{"compound": "chalcopyrite copper thiogallate", "system": "zinc dopant on a gallium site, 1/8 substitution", "method": "DFT-r2SCAN", "substitutional energy [eV]": 0.3}
{"compound": "cubic Ga2Sc6N", "space_group": "Fm-3m", "system": "zinc dopant on a gallium site, 1/8 substitution", "method": "DFT-HSE06", "substitutional energy [eV]": 0.7}
{"compound": "Sr5Al6", "space_group": "P-6m2", "system": "Ba substituting for Sr (14-fold site), 1 in 20", "method": "DFT-HSE06", "remark": "doubtful: it includes the strain energy of another functional's geometry", "substitutional energy [eV]": 0.0}
{"compound": "orthorhombic HgAgSI", "space_group": "P2_12_12_1", "system": "bromine dopant on an iodine site, 1/8 substitution", "method": "r²SCAN+rVV10", "substitutional energy [eV]": -0.2}
{"compound": "hexagonal Ta4SrO11", "space_group": "P6_322", "system": "gold dopant on a tantalum site (site 1 of 2), 1/8 substitution", "method": "DFT-r2SCAN", "substitutional energy [eV]": 12.4}
{"compound": "6H-FeBaO3", "system": "silicon dopant on an oxygen site (site 1 of 2), 1/18 substitution", "method": "DFT-r2SCAN", "remark": "doubtful", "substitutional energy [eV]": 1.6}
{"compound": "tetragonal In4NPAs2", "space_group": "P-42m", "system": "sulfur dopant on an arsenic site, 1/8 substitution", "method": "DFT-r2SCAN", "substitutional energy [eV]": -0.9}
{"compound": "Ba3Sr", "space_group": "P-6m2", "system": "Lu substituting for Ba (next to 12 Ba), 1 in 27", "method": "WC", "remark": "doubtful: it includes the strain energy of another functional's geometry", "substitutional energy [eV]": 0.2}
{"compound": "RbBS3", "space_group": "P21/c", "system": "Cs substituting for Rb, 1 in 8", "method": "r²SCAN+rVV10", "remark": "doubtful: it includes the strain energy of another functional's geometry", "substitutional energy [eV]": -0.1}
{"compound": "Pb5S2SeTe2", "space_group": "C2", "system": "As substituting for S (site 1 of 2), 1 in 6", "method": "DFT-r2SCAN", "substitutional energy [eV]": 1.6}
{"compound": "trigonal dipalladium silicide", "space_group": "P31m", "system": "magnesium dopant on a palladium site (4-fold site), 1/18 substitution", "method": "PET-OMat-S (machine-learned potential)", "substitutional energy [eV]": 1.0}
{"compound": "tetragonal IrV", "system": "arsenic dopant on an iridium site, 1/16 substitution", "method": "DFT-PBEsol", "substitutional energy [eV]": 0.3}
{"compound": "tetragonal IrNaK2Cl6", "space_group": "I4/m", "system": "fluorine dopant on a chlorine site (2-fold site), 1/18 substitution", "method": "DFT-PBEsol", "substitutional energy [eV]": -1.3}
{"compound": "Mg3Pb5S7Se", "space_group": "Cm", "system": "Te substituting for S (site 7 of 7), 1 in 21", "method": "DFT-PBEsol", "substitutional energy [eV]": 0.9}
{"compound": "Ca2RuRh3Si4", "space_group": "P-4m2", "system": "Ir substituting for Rh (site 2 of 3), 1 in 12", "method": "PET-OMat-S (machine-learned potential)", "substitutional energy [eV]": 0.0}
{"compound": "O1-nickel(IV) oxide", "space_group": "P-3m1", "system": "gold dopant on a nickel site, 1/9 substitution", "method": "DFT-PBEsol", "remark": "doubtful: it includes the strain energy of another functional's geometry", "substitutional energy [eV]": 3.5}
{"compound": "monoclinic Zn4Cd4S7Te", "space_group": "Pm", "system": "lithium dopant on a zinc site (site 1 of 4), 1/8 substitution", "method": "DFT-PBEsol", "substitutional energy [eV]": -0.3}
{"compound": "Cd2Hg2SeTe3", "space_group": "Pm", "system": "Mn substituting for Cd (next to 1 Se and 3 Te), 1 in 8", "method": "r²SCAN+rVV10", "remark": "doubtful: it includes the strain energy of another functional's geometry", "substitutional energy [eV]": -0.2}
{"compound": "tetragonal tungsten hemiboride", "space_group": "I4/mcm", "system": "gallium dopant on a boron site, 1/8 substitution", "method": "DFT-HSE06", "substitutional energy [eV]": 2.6}
{"compound": "monoclinic ZnSr2O3", "space_group": "C2/c", "system": "aluminum dopant on a zinc site, 1/4 substitution", "method": "DFT-PBEsol", "substitutional energy [eV]": -1.8}
{"compound": "triclinic BiTeSe4", "space_group": "P-1", "system": "lead dopant on a bismuth site, 1/6 substitution", "method": "DFT (LDA)", "remark": "doubtful: it includes the strain energy of another functional's geometry", "substitutional energy [eV]": 0.1}
{"compound": "CoAu2Cu3Sn6", "space_group": "P3m1", "system": "Cd substituting for Cu (next to 1 Co, 1 Cu and 6 Sn), 1 in 9", "method": "SevenNet-0 (machine-learned potential)", "substitutional energy [eV]": 0.2}
{"compound": "cubic Bi2Rh3S2", "space_group": "I2_13", "system": "bromine dopant on a sulfur site, 1/8 substitution", "method": "PET-OMAD-S (machine-learned potential)", "substitutional energy [eV]": 0.8}
{"compound": "tetragonal Au2Ti", "space_group": "I4/mmm", "system": "zirconium dopant on a gold site, 1/18 substitution", "method": "r²SCAN+rVV10", "remark": "doubtful: it includes the strain energy of another functional's geometry", "substitutional energy [eV]": 1.1}
{"compound": "cubic Sc4C3", "space_group": "I-43d", "system": "bismuth dopant on a scandium site, 1/16 substitution", "method": "optPBE-vdW", "substitutional energy [eV]": 4.2}
{"compound": "orthorhombic IrTaSi", "space_group": "Pnma", "system": "aluminum dopant on a silicon site, 1/8 substitution", "method": "SevenNet-l3i5 (machine-learned potential)", "substitutional energy [eV]": 0.4}
{"compound": "cubic Co4FeZr", "space_group": "F-43m", "system": "platinum dopant on an iron site, 1/4 substitution", "method": "PET-OMat-S (machine-learned potential)", "substitutional energy [eV]": -1.2}
{"compound": "β-Si3N4", "space_group": "P63/m", "system": "Rh substituting for Si, 1 in 18", "method": "DFT-HSE06", "substitutional energy [eV]": 7.3}
{"compound": "trigonal Mo2NaRb3O8", "space_group": "P-3m1", "system": "tantalum dopant on a molybdenum site, 1/6 substitution", "method": "DFT-PBEsol", "substitutional energy [eV]": 0.9}
{"compound": "Ti2NbAl5", "space_group": "I4/mmm", "system": "In substituting for Al (next to 8 Al and 4 Nb), 1 in 25", "method": "mBEEF", "remark": "doubtful: it includes the strain energy of another functional's geometry", "substitutional energy [eV]": 0.8}
{"compound": "triclinic Sn3Co2Y3", "space_group": "P-1", "system": "bismuth dopant on a tin site (3-fold site), 1/12 substitution", "method": "DFT (LDA)", "remark": "doubtful: it includes the strain energy of another functional's geometry", "substitutional energy [eV]": 0.6}
{"compound": "tetragonal manganese distannide", "space_group": "I4/mcm", "system": "beryllium dopant on a tin site, 1/16 substitution", "method": "DFT-r2SCAN", "remark": "doubtful", "substitutional energy [eV]": 1.0}